Computed values

[r2SCAN meta-GGA] UZrC2 (R-3m), neutral C vacancy: total magnetic moment difference (cell with one vacancy minus perfect cell) = 1.37 Bohr magnetons
[r2SCAN meta-GGA] Zr₂InN (P6₃/mmc), neutral V_N: total magnetic moment difference (cell with one vacancy minus perfect cell) = 0.00 Bohr magnetons
[r2SCAN meta-GGA] perovskite PbRuO₃ (Pnma), neutral V_O: total magnetic moment difference (cell with one vacancy minus perfect cell) = -0.07 Bohr magnetons
[r2SCAN meta-GGA] Mg₅Au₄Ge (C2/m), neutral V_Mg: total magnetic moment difference (cell with one vacancy minus perfect cell) = 0.00 Bohr magnetons
[r2SCAN meta-GGA] TlAgPbAs2S5 (P-1), neutral S vacancy: total magnetic moment difference (cell with one vacancy minus perfect cell) = 0.00 Bohr magnetons
[HSE06+D3] ZrSe₃ (P2₁/m), neutral V_Se: total magnetic moment difference (cell with one vacancy minus perfect cell) = 0.00 Bohr magnetons
[r2SCAN meta-GGA] Sc₇NbN₈ (Fm3̄m), neutral V_N: total magnetic moment difference (cell with one vacancy minus perfect cell) = 0.00 Bohr magnetons
[r²SCAN+rVV10] La6Ge2SbTe3 (C2/m), neutral Te vacancy: total magnetic moment difference (cell with one vacancy minus perfect cell) = 0.00 Bohr magnetons
[r²SCAN+U] LaCrTeO₆ (P3̄1c), neutral V_O: total magnetic moment difference (cell with one vacancy minus perfect cell) = 0.00 Bohr magnetons
[r2SCAN meta-GGA] Zr₂Pd₂Au (Cmcm), neutral V_Pd: total magnetic moment difference (cell with one vacancy minus perfect cell) = 0.00 Bohr magnetons
[r2SCAN meta-GGA] SrAgGe₂ (Pnma), neutral V_Ag: total magnetic moment difference (cell with one vacancy minus perfect cell) = 0.00 Bohr magnetons
[r2SCAN meta-GGA] sinoite (Si₂ON₂), neutral V_N: total magnetic moment difference (cell with one vacancy minus perfect cell) = 1 Bohr magnetons
[r2SCAN meta-GGA] K2Pd3S4 (Fddd), neutral S vacancy: total magnetic moment difference (cell with one vacancy minus perfect cell) = 0.00 Bohr magnetons
[r²SCAN+rVV10] vacancy-ordered double perovskite Tl₂ZrCl₆, neutral V_Zr: total magnetic moment difference (cell with one vacancy minus perfect cell) = 0.00 Bohr magnetons
[r2SCAN meta-GGA] ZnAl₂S₄ (I4̄), neutral V_S: total magnetic moment difference (cell with one vacancy minus perfect cell) = 0.00 Bohr magnetons
[r2SCAN meta-GGA] ordered Cd₀.₂Zn₀.₈Te (P3m1), neutral V_Zn: total magnetic moment difference (cell with one vacancy minus perfect cell) = 0.00 Bohr magnetons
[r2SCAN meta-GGA] PbGeS₂ (P2₁/c), neutral V_S: total magnetic moment difference (cell with one vacancy minus perfect cell) = 0.00 Bohr magnetons
[r2SCAN meta-GGA] Ag2VO2(PO4) (C2/m), neutral Ag vacancy: total magnetic moment difference (cell with one vacancy minus perfect cell) = 0.99 Bohr magnetons
[r2SCAN meta-GGA] LaPtGa2 (Cmcm), neutral Ga vacancy: total magnetic moment difference (cell with one vacancy minus perfect cell) = 0.00 Bohr magnetons
[r2SCAN meta-GGA] Mg₂HgTe₃ (I4̄m2), neutral V_Mg: total magnetic moment difference (cell with one vacancy minus perfect cell) = 0.00 Bohr magnetons
[r²SCAN+rVV10] Dy2CdS4 (Fd-3m), neutral S vacancy (remark: 4f moments left out): total magnetic moment difference (cell with one vacancy minus perfect cell) = 0.00 Bohr magnetons
[r2SCAN meta-GGA] Li₄CuAl₃O₈ (R3̄m), neutral V_O: total magnetic moment difference (cell with one vacancy minus perfect cell) = 0.90 Bohr magnetons
[r²SCAN+U] MgFeCrO₄ (Imma), neutral V_O: total magnetic moment difference (cell with one vacancy minus perfect cell) = -2 Bohr magnetons
[r2SCAN meta-GGA] monoclinic Cu2SiS3 (Cc), neutral Cu vacancy: total magnetic moment difference (cell with one vacancy minus perfect cell) = 0.00 Bohr magnetons